Computed values

At the GGA-PBEsol level, RbCaLuF<sub>6</sub> in P-6 shows a Debye temperature Θ<sub>D</sub> from the average sound velocity of 351.2 K.
According to GGA-PBEsol, PbZrO<sub>3</sub> in P2<sub>1</sub>/m has a Debye temperature Θ<sub>D</sub> from the average sound velocity of 328.2 K.
At the PET-OMat-S (machine-learned potential) level, CaCuBi in F-43m shows a Debye temperature Θ<sub>D</sub> from the average sound velocity of 225.1 K.
According to HSEsol, Sc<sub>2</sub>InTe in R-3m has a Debye temperature Θ<sub>D</sub> from the average sound velocity of 271.1 K.
According to GGA-PBEsol, La<sub>8</sub>Sb<sub>2</sub>Te<sub>4</sub>SeS in C2/m has a Debye temperature Θ<sub>D</sub> from the average sound velocity of 230.9 K.
According to MACE-MPA-0 (machine-learned potential), SrSnSe<sub>2</sub> in P4/mmm has a Debye temperature Θ<sub>D</sub> from the average sound velocity of 223.3 K.
According to r2SCAN meta-GGA, AgPbSeF in P4/nmm has a Debye temperature Θ<sub>D</sub> from the average sound velocity of 202.2 K.
At the GGA-PBEsol level, Ca<sub>2</sub>MnS<sub>3</sub> in P-3m1 (on the lattice of Ca2MgS3) shows a Debye temperature Θ<sub>D</sub> from the average sound velocity of 418.6 K.
At the GGA-PBEsol level, MgCdS<sub>2</sub> in P-4m2 shows a Debye temperature Θ<sub>D</sub> from the average sound velocity of 261.4 K.
At the r2SCAN meta-GGA level, W<sub>2</sub>CrMn in Fm-3m (on the lattice of Nb2CrMn) shows a Debye temperature Θ<sub>D</sub> from the average sound velocity of 348.2 K.
According to GGA-PBEsol, La2CoPtC in P4/mmm (on the lattice of La2CoAuC) has a Debye temperature Θ<sub>D</sub> from the average sound velocity of 246.8 K.
At the GGA-PBEsol level, Bi2SbSe4 in Imma shows a Debye temperature Θ<sub>D</sub> from the average sound velocity of 159.7 K.